First-principles data

1. Cu2GaBSe4 (I-4, No. 82): a fit to the RPA's screening (on r2SCAN's bands) screening parameter μ 1.27 Å⁻¹
2. BiAuO2 (Cmcm): a fit to the RPA's screening (on r2SCAN's bands) screening parameter μ 1.23 Å⁻¹